* palladium antimonide Pd4Sb (#87): r2SCAN meta-GGA net magnetic moment μ 0.0 μB per atom
* yttrium ruthenium germanide YRuGe (#62): r2SCAN meta-GGA enthalpy of formation -0.8 eV per atom